First-principles data

When rhombohedral Mg3GaN3 [R3m] is calculated with Meep, on r2SCAN with the gap of HSE06, the wire-grid extinction ratio at 193 nm is 36.9 dB and the wire-grid transmittance at 193 nm is 26 %. We ran Meep, on r2SCAN with the gap of HSE06 on triclinic Ba4La4AlTi7O21N3 [P1] (gap: HSE06, wavelength: 193, period: 100, width: 27, height: 150) and found that its wire-grid extinction ratio at 193 nm is 39.3 dB and its wire-grid transmittance at 193 nm is 36 %. We ran Meep, on r2SCAN on FePdSe [P4/nmm] (gap: HSE06, wavelength: 193, period: 100, width: 30, height: 150) and found that its wire-grid extinction ratio at 193 nm is 20.1 dB and its wire-grid transmittance at 193 nm is 28 %. When monoclinic Sr4Mg8In3Ga3Al2N16 [Pm] (gap: HSE06, wavelength: 193, period: 100, width: 28, height: 150) is calculated with Meep, on r2SCAN with the gap of HSE06, the wire-grid extinction ratio at 193 nm is 46.8 dB and the wire-grid transmittance at 193 nm is 33 %. When Cu2V2O7 [P21/c] (gap: HSE06, wavelength: 193, period: 100, width: 30, height: 150) is calculated with Meep, on r2SCAN+U with the gap of HSE06, the wire-grid extinction ratio at 193 nm is 50.4 dB and the wire-grid transmittance at 193 nm is 27 %. We ran Meep, on r2SCAN+U with the gap of HSE06 on triclinic CuTiO3 [P-1] and found that its wire-grid extinction ratio at 193 nm is 42.5 dB and its wire-grid transmittance at 193 nm is 27 %.